DFT results

According to r²SCAN, the sodium titanium chromium selenide Na₂TiCrSe₄ (space group P2/m, no. 10) has a mean distance from Na to its 6 nearest neighbours of 2.951 Å.